Al(N(CH3)2)2(CH3) adsorbed on Al-terminated γ-TiAl(110); rev-vdW-DF2 (remark: this method missed its lab check); chemisorption or physisorption energy (negative if bound): -2.65 eV; formation energy relative to Al(s), CH<sub>4</sub>(g), NH<sub>3</sub>(g) and H<sub>2</sub>(g): 1.26 eV
Me2S2 adsorbed on α-cristobalite SiO2(101) with 4.9 single silanols per nm², undissociated, 0.61 molecules/nm²; r2SCAN+rVV10 (remark: this method missed its lab check); E<sub>slab</sub>+ads − E<sub>slab</sub> − E<sub>ads</sub>,free: -0.60 eV
hexafluorobutadiene adsorbed on bare α-Al2O3(0001), coverage 0.73 per nm², intact; HSE06-D3//r2SCAN+rVV10 (remark: not checked against measurements); E<sub>slab</sub>+ads − E<sub>slab</sub> − E<sub>ads</sub>,free: -1.26 eV
SiH4 adsorbed on β-Si3N4(0001) with 6.0 OH and 6.0 NH per nm², coverage 0.67 per nm², intact; rev-vdW-DF2//r2SCAN+rVV10 (remark: not checked against measurements; the surface is metastable, as it has a lower form); E<sub>slab</sub>+ads − E<sub>slab</sub> − E<sub>ads</sub>,free: -0.23 eV
WF<sub>6</sub> adsorption complex on Si<sub>0.5</sub>Ge<sub>0.5</sub>(100)-(2x1) at an chlorine coverage of one atom per dimer atom, undissociated, 0.82 molecules/nm²; ωB97M-V//r2SCAN+rVV10 (remark: not checked against measurements; one random arrangement of the alloy); E<sub>slab</sub>+ads − E<sub>slab</sub> − E<sub>ads</sub>,free: -0.28 eV
SiMe4 adsorbed on Si(100)-(2×1), with one F on each dimer atom, undissociated, 0.85 molecules/nm²; RPBE-D3//r2SCAN+rVV10 (remark: not checked against measurements); E<sub>slab</sub>+ads − E<sub>slab</sub> − E<sub>ads</sub>,free: -0.25 eV
HF/H:4H-SiC(000-1), with each top-layer C bonded to a single H, undissociated, 1.02 molecules/nm²; RPBE-D3//r2SCAN+rVV10 (remark: not checked against measurements); E<sub>slab</sub>+ads − E<sub>slab</sub> − E<sub>ads</sub>,free: -0.19 eV
MoO2(acac)2 adsorbed on Mo(321), acac: acetylacetonate; optB88-vdW//rev-vdW-DF2 (remark: the same calculation in rev-vdW-DF2 missed its lab check; some starts fell apart, so it may be short-lived); chemisorption or physisorption energy (negative if bound): -6.54 eV; formation energy relative to Mo(s), CH<sub>4</sub>(g), H<sub>2</sub>O(g) and H<sub>2</sub>(g): 3.09 eV
atomic Br adsorbed on bare cubic TaN(100), distorted, coverage 0.65 per nm²; RPBE (remark: the same calculation in r2SCAN+rVV10 missed its lab check; the thin slab distorts; the surface is metastable, as it has a lower form); E<sub>slab</sub>+ads − E<sub>slab</sub> − E<sub>ads</sub>,free: -3.41 eV; adsorption energy referenced to half a gas-phase Br<sub>2</sub> molecule: -2.29 eV
SiI2 adsorbed on Si-terminated ZrSi2(021) (axes c < a < b); rev-vdW-DF2 (remark: this method missed its lab check); chemisorption or physisorption energy (negative if bound): -2.54 eV; formation energy referenced to gas-phase HI, SiH<sub>4</sub> and H<sub>2</sub>: -2.62 eV
AlMe2(OiPr) adsorbed on AlN(0001), with NH2 on three in four of the top Al atoms and NH3 on the rest, undissociated, 1.00 molecules/nm²; HSE06-D3//r2SCAN+rVV10 (remark: not checked against measurements; the slab has an unscreened polarization field; counts from the monomer, though the vapour can be largely dimers); E<sub>slab</sub>+ads − E<sub>slab</sub> − E<sub>ads</sub>,free: -1.61 eV
SiH<sub>4</sub>_ad on the Si termination of tetragonal MoSi<sub>2</sub>(112) already bearing Mo adatoms at an areal density of 19.4 nm⁻², surface cell area 1.24 nm²; RPBE//rev-vdW-DF2 (remark: the same calculation in rev-vdW-DF2 missed its lab check on clean surfaces; the surface itself rearranges; it may split as it lands); chemisorption or physisorption energy (negative if bound): -1.99 eV